{"compound": "calcite-type InBO3", "space_group": "#167", "method": "a search for surface states (r2SCAN)", "computed intrusion of empty surface bands into the bulk gap [eV]": 0.16, "computed energy by which filled surface states extend into the bandgap [eV]": 0.56, "computed total extent of surface states into the band gap [eV]": 0.72}
{"compound": "LaPdCd2", "space_group": "Cmcm", "method": "r2SCAN", "magnetic moment [μB/atom]": 0.00}